DFT results

formula; system; method; remark; result
a-HfO2 with a surface OH coverage of 6.7 per nm²; "reaction O-H* + Hf(MeCp)2Me2 → O-Hf(MeCp)2Me* + CH4 (Hf(MeCp)2Me2 = dimethylbis(methylcyclopentadienyl)hafnium) at a full inhibitor layer of aniline (bound by aniline + OH* → C6H6N* + H2O; 4.2 per nm²), 1.19 nm² cell"; HSE06-D3(BJ)//r2SCAN+rVV10; "not checked against measurements; from a constrained structure, not a true saddle; one patch of a glass that a learned potential made"; "saddle-point energy relative to the isolated reactants 4.44 eV; ΔETS, inhibited minus uninhibited surface, each at its best site 5.06 eV"
a-Al2O3 with a surface OH coverage of 7.2 per nm²; reaction GaMe3 → GaMe2* + Me* (GaMe3 = trimethylgallium), 1.11 nm² cell; ωB97M-V//r2SCAN+rVV10; "r2SCAN+rVV10 missed its lab check on barriers; one patch of a glass that a learned potential made; other bonds change too; the slab has a lower form"; saddle-point energy relative to the isolated reactants 0.36 eV
β-Si3N4(0001) surface terminated with 6.0 OH nm⁻² and 6.0 NH nm⁻²; reaction O-H* + MoOF4 → O-MoOF3* + HF, 1.50 nm² cell; rev-vdW-DF2//r2SCAN+rVV10; "r2SCAN+rVV10 missed its lab check on barriers; from a constrained structure, not a true saddle; the slab has a lower form"; saddle-point energy relative to the isolated reactants 0.16 eV
bare platinum(111); "reaction Ru(tmm)(CO)3 → C7H5O3Ru* + H* (by C-H scission; Ru(tmm)(CO)3 = tricarbonyl(trimethylenemethane)ruthenium) at a full inhibitor layer of butanethiol (bound by BuSH → C4H9S* + ½ H2; 5.4 per nm²), 1.67 nm² cell"; optB88-vdW//r2SCAN+rVV10; "not checked against measurements; a surface atom is drawn up, over an unknown barrier; from a constrained structure, not a true saddle"; "saddle-point energy relative to the isolated reactants 3.82 eV; activation energy Ea referenced to the adsorbed state 4.36 eV; ΔETS, inhibited minus uninhibited surface, each at its best site 6.03 eV"
SrTiO3 (amorphous); reaction Sr-O + H2O → Sr-OH + H-O of one molecule with one Sr-O bond, mean over 3 typical bonds; r2SCAN on r2SCAN+rVV10 geometries; "barely checked against measurements; a learned potential made the glass; probably about 0.2 eV too low, to judge by coupled cluster on molecules; the search is unsure in glasses with a metal; at some sites the attacked bond doesn't fully break; at some sites a higher saddle may lie on the way"; reaction barrier measured from the free molecule and the empty glass 0.33 eV
bare Pnma-NiSi(010) (b < a, c); "reaction MoCl5 → MoCl4* + Cl* at a full inhibitor layer of (dimethylamino)trimethylsilane (bound by SiMe3(NMe2) → SiC5H14N* + ½ H2; 0.9 per nm²), 1.13 nm² cell"; optB88-vdW//r2SCAN+rVV10; "not checked against measurements; an unconfirmed saddle; the slab has a lower form"; saddle-point energy relative to the isolated reactants -3.26 eV
hydroxylated monoclinic ZrO2(-111), with 4.5 bridging OH per nm²; "reaction O-H* + HfCl4 → O-HfCl3* + HCl at a full inhibitor layer of (dimethylamino)trimethylsilane (bound by SiMe3(NMe2) + H* → SiC3H9* + C2H7N; 3.0 per nm²), less one molecule per cell,, 1.33 nm² cell"; r2SCAN+rVV10; not checked against measurements; "saddle-point energy relative to the isolated reactants -1.56 eV; activation energy Ea referenced to the adsorbed state 0.71 eV; ΔETS, inhibited minus uninhibited surface, each at its best site 0.81 eV; reaction energy from the separated reactants to the adsorbed products -1.92 eV; ΔE_rxn (separated reactants → separated products) -1.63 eV"
bare Mo(110); "reaction Mo(cht)(CO)3 → Mo(cht)(CO)3* (between the inhibitors; Mo(cht)(CO)3 = tricarbonyl(cycloheptatriene)molybdenum) at a full inhibitor layer of trimethoxy(propyl)silane (bound by Si(nPr)(OMe)3 → SiC5H13O2* + CH2O* + ½ H2; 2.0 per nm²), 1.54 nm² cell"; r2SCAN+rVV10; "not checked against measurements; the inhibitors move aside, over an unknown barrier; the top may be a constrained point on the way into the layer"; "saddle-point energy relative to the isolated reactants 0.08 eV; activation energy Ea referenced to the adsorbed state 0.86 eV"
a-SiO2 with a surface OH coverage of 4.1 per nm²; "reaction [C6H14Si]H* + RuO4 → [C6H14Si]ORuO2(OH)* at a full inhibitor layer of butyl(dimethylamino)dimethylsilane (bound by SiMe2(nBu)(NMe2) + H* → SiC6H15* + C2H7N; 2.1 per nm²), 1.45 nm² cell"; HSE06-D3(BJ)//r2SCAN+rVV10; "not checked against measurements; its electronic state is in doubt; one patch of a glass that a learned potential made; the slab has a lower form"; "saddle-point energy relative to the isolated reactants 0.38 eV; activation energy Ea referenced to the adsorbed state 1.01 eV"
Na2Si2O5 (amorphous); reaction Si-O + H2O → Si-OH + H-O of one molecule with one Si-O bond, at one 1.58 Å bond picked as typical, with the attacked Si bonded to 4 O, and the leaving O to 1 Si and 3 Na at angles of 92°, 108° and 132° to the bond; rev-vdW-DF2 on r2SCAN+rVV10 geometries; "barely checked against measurements; a learned potential made the glass; other bonds change too; probably about 0.2 eV too low, to judge by coupled cluster on molecules; the search is unsure in glasses with a metal; the attacked bond doesn't fully break"; reaction barrier measured from the free molecule and the empty glass 1.11 eV
mono-H-terminated Si(100)-(2×1) (one H bonded to each dimer atom); "etch step Cl(g) → Cl (on its neighbour Si), with none of the surface's bonds parted (the first reaction of Cl• near the Si-Si back bond of (*Si)2SiCl2; once the site has reacted with 1 HCl), 1.18 nm² cell"; RPBE//r2SCAN+rVV10; "r2SCAN+rVV10 missed its lab check on barriers; a barrierless path may exist; another bond may react more easily; its electronic state is in doubt; semilocal DFT tends to lower or remove radicals' barriers; the etchant has already bound at the start; the saddle may be that of another motion; without the halogen atom's spin-orbit coupling"; ΔETS (relative to the separated reactants) -0.89 eV
bare ruthenium(0001); "reaction Ru(EtCp)2 → C14H17Ru* + H* (by C-H scission; Ru(EtCp)2 = bis(ethylcyclopentadienyl)ruthenium) at a full inhibitor layer of HCOOH (bound by HCOOH → CHO2* + ½ H2; 7.6 per nm²), 1.57 nm² cell"; rev-vdW-DF2//r2SCAN+rVV10; "not checked against measurements; from a constrained structure, not a true saddle"; "saddle-point energy relative to the isolated reactants 2.69 eV; activation energy Ea referenced to the adsorbed state 3.45 eV; ΔETS, inhibited minus uninhibited surface, each at its best site 4.53 eV"
bare Co(0001); "reaction HfCl4 → HfCl3* + Cl* at a full inhibitor layer of acetylacetone (enol) (bound by Hacac → C5H7O2* + ½ H2; 2.7 per nm²), 1.47 nm² cell"; r2SCAN+rVV10; "not checked against measurements; from a constrained structure, not a true saddle; the inhibitors move aside, over an unknown barrier; the top may be a constrained point on the way into the layer"; "saddle-point energy relative to the isolated reactants -0.44 eV; activation energy Ea referenced to the adsorbed state 0.01 eV; ΔETS, inhibited minus uninhibited surface, each at its best site 1.63 eV"
hydrogenated amorphous silicon carbonitride (SiCN:H) with 39% H (modelled as Si36N22C28H54); reaction Si-CH3 + HCl → Si-Cl + CH4 of one molecule with one Si-CH3 bond, at one 1.87 Å bond picked for a low transition state and for a low product, with the attacked Si bonded to 2 N and 2 C, and the leaving C to 3 H and 1 Si at angles of 110°, 111° and 113° to the bond; r2SCAN on r2SCAN+rVV10 geometries; "barely checked against measurements; the glass is a bond-switching model; probably about 0.2 eV too low, to judge by coupled cluster on molecules; the highest of 2 saddles"; "reaction barrier measured from the free molecule and the empty glass 1.08 eV; E_act with respect to the molecule's most favorable state next to the bond 0.72 eV"
pristine TiN(100) surface; reaction Hf(NEtMe)4 → Hf(NEtMe)3* + NEtMe* (dissociative adsorption), 1.16 nm² cell; rev-vdW-DF2//r2SCAN+rVV10; "r2SCAN+rVV10 missed its lab check on barriers; crowded by its periodic images"; "energy of the transition state above the separated reactants -1.32 eV; backward reaction barrier 0.62 eV"
bare tungsten(110); "reaction MoO2Cl2 → MoO2Cl* + Cl* at a full inhibitor layer of dichlorodimethylsilane (bound by SiMe2Cl2 → SiC2H6* + 2 Cl*; 2.0 per nm²), 1.48 nm² cell"; r2SCAN+rVV10; "not checked against measurements; the inhibitors move aside, over an unknown barrier"; "saddle-point energy relative to the isolated reactants -3.08 eV; activation energy Ea referenced to the adsorbed state 0.04 eV; reaction energy from the separated reactants to the adsorbed products -3.83 eV"
bare copper(111); "reaction [C4H9O3P]H* + RuCp2 → [C4H9O3P]Ru(C5H5)* + CpH (RuCp2 = bis(cyclopentadienyl)ruthenium) at a full inhibitor layer of butylphosphonic acid (bound by BuPO3H2 → PC4H10O3* + ½ H2; 5.4 per nm²), 1.48 nm² cell"; rev-vdW-DF2//r2SCAN+rVV10; "not checked against measurements; from a constrained structure, not a true saddle"; "saddle-point energy relative to the isolated reactants 5.84 eV; activation energy Ea referenced to the adsorbed state 6.23 eV"
Si40O40N18C10H14 model of amorphous SiOCN with 11 at.% hydrogen; reaction Si-N + HF → Si-F + H-N of one molecule with one Si-N bond, at one 1.73 Å bond picked for a low transition state, with the attacked Si bonded to 2 O, 1 N and 1 C, and the leaving N to 3 Si at angles of 107° and 135° to the bond; PBE0-D3(BJ) on r2SCAN+rVV10 geometries; "barely checked against measurements; the glass is a bond-switching model; probably about 0.2 eV too low, to judge by coupled cluster on molecules; the highest of 2 saddles; the attacked bond doesn't fully break"; "reaction barrier measured from the free molecule and the empty glass 0.13 eV; E_act with respect to the molecule's most favorable state next to the bond 0.66 eV"
Ta2O5 (amorphous); reaction Ta-O + H2O → Ta-OH + H-O of one molecule with one Ta-O bond, mean over 3 typical bonds; PBE0-D3(BJ) on r2SCAN+rVV10 geometries; "barely checked against measurements; a learned potential made the glass; probably about 0.2 eV too low, to judge by coupled cluster on molecules; the search is unsure in glasses with a metal; at some sites the attacked bond doesn't fully break; at some sites a higher saddle may lie on the way"; reaction barrier measured from the free molecule and the empty glass 1.16 eV
model native oxide of W: a-WO3, 4.1 OH nm⁻²; "reaction O-[C3H9Si]* + Hf(NMe2)4 → O-Hf(NMe2)3* + [C3H9Si]NMe2 (Hf(NMe2)4 = tetrakis(dimethylamido)hafnium) at a full inhibitor layer of (dimethylamino)trimethylsilane (bound by SiMe3(NMe2) + H* → SiC3H9* + C2H7N; 2.7 per nm²), 1.46 nm² cell"; HSE06-D3(BJ)//r2SCAN+rVV10; "not checked against measurements; a lower path may exist; a surface atom is drawn up, over an unknown barrier; an unconfirmed saddle; one patch of a glass that a learned potential made"; "saddle-point energy relative to the isolated reactants 1.31 eV; activation energy Ea referenced to the adsorbed state 2.06 eV"
OH-terminated disordered RuO2 layer on Ru(0001) at 3.8 OH/nm², modelling native ruthenium oxide; "reaction Ru(tmm)(CO)3 → Ru(tmm)(CO)2* + CO (Ru(tmm)(CO)3 = tricarbonyl(trimethylenemethane)ruthenium) at a full inhibitor layer of aniline (bound by aniline + OH* → C6H6N* + H2O; 3.8 per nm²), 1.57 nm² cell"; rev-vdW-DF2//r2SCAN+rVV10; "not checked against measurements; from a constrained structure, not a true saddle; its electronic state is in doubt; one patch of a glass that a learned potential made"; "saddle-point energy relative to the isolated reactants 3.87 eV; activation energy Ea referenced to the adsorbed state 4.27 eV; ΔETS, inhibited minus uninhibited surface, each at its best site 3.28 eV"